Task: estimate the rev-vdW-DF2 result for Mo(321) with adsorbed H<sub>2</sub>O.
Answer: shortest bond from adsorbate O to surface Mo 2.29 Å and longest O-H bond length within the adsorbate 0.99 Å